Calculated properties

When HfTaGe in Fmmm is calculated with mBEEF, the formation energy is -0.50 eV per atom.